Computed values

At the DFT (LDA) level, PdPtCo2O4 (space group C2/m) (-1% biaxial strain in the (010) plane) shows a density of states within about 0.2 eV of the Fermi energy of 0.150 states/eV per atom and a mean biaxial stress (tension positive) of -5.944 GPa.
According to DFT-r2SCAN, NbC (columbium carbide) (space group F-43m) has a density of states within about 0.2 eV of the Fermi energy of 0.444 states/eV per atom and an average Fermi velocity of 5.828 10⁵ m/s.
According to DFT-PBEsol, WZrSe2Te2 (space group P3m1) has a density of states within about 0.2 eV of the Fermi energy of 0.351 states/eV per atom.
At the revPBE level, Pt3Pd3GeSi2 (space group Amm2) (-2.4% biaxial strain in the (001) plane) shows a density of states within about 0.2 eV of the Fermi energy of 0.201 states/eV per atom.
According to r2SCAN+rVV10, TiReSe3Te (space group P3m1) (at 6 GPa) has a density of states within about 0.2 eV of the Fermi energy of 0.639 states/eV per atom.
At the revPBE level, CuS2 (copper disulphide) (space group Pnnm) (+1.5% uniaxial strain along [100], other dimensions held) shows a density of states within about 0.2 eV of the Fermi energy of 0.475 states/eV per atom, a strain energy per atom of 1.536 meV atom⁻¹ and a uniaxial tensile stress (negative in compression) of 1.800 GPa.
According to DFT (LDA), A15 V3Ge (space group Pm-3n) (-4.5% biaxial strain in the (001) plane) has a density of states within about 0.2 eV of the Fermi energy of 0.902 states/eV per atom and a mean biaxial stress (tension positive) of -17.58 GPa.
According to LAK, CoPd2Si6 (space group Immm) (at 2.5 GPa) has a density of states within about 0.2 eV of the Fermi energy of 0.147 states/eV per atom.
According to LDA+SOC, ordered Ta0.5Nb0.5P (space group P-6m2) has a density of states within about 0.2 eV of the Fermi energy of 0.589 states/eV per atom and an average Fermi velocity of 3.441 10⁵ m/s.
At the DFT-PBEsol level, VTaO4 (space group I-4m2) shows a density of states within about 0.2 eV of the Fermi energy of 0.490 states/eV per atom, a spin polarization ratio near the Fermi energy of 90.64 % and a largest atomic spin magnetic moment of 1.765 μB.
According to DFT-PBEsol, WMoN2 (space group P63/mmc) (-0.75% biaxial strain in the (0001) plane) has a density of states within about 0.2 eV of the Fermi energy of 0.354 states/eV per atom.
According to TPSS, Cd2Ag3In3 (space group P-6m2) has a density of states within about 0.2 eV of the Fermi energy of 0.309 states/eV per atom.